Task: estimate the RPBE result for NiCuIn in P3m1.
Answer: density of states within about 0.2 eV of the Fermi level 0.510 states/eV per atom and mean Fermi velocity 5.741 10⁵ m/s

Q: What does PBE+D3(BJ) give for AgCu₂Sn in Fm3̄m?
A: The density of states within about 0.2 eV of the Fermi level is 0.226 states/eV per atom and the mean Fermi velocity is 11.75 10⁵ m/s.